Calculated properties

1. LiCdPtSn [F-43m]: PET-OMAD-S (machine-learned potential) volume 17 Å³/atom
2. ordered Sn0.5Ge0.5Se1.25S0.75, atomically thin sheet: GGA-PBEsol mean distance to the nearest neighbour 2.509 Å, height between the outermost atoms 3.118 Å, lattice constant a 7.265 Å, lattice constant b 12.58 Å, mean distance from Se to its 3 nearest neighbours 2.612 Å, mean distance from S to its 3 nearest neighbours 2.525 Å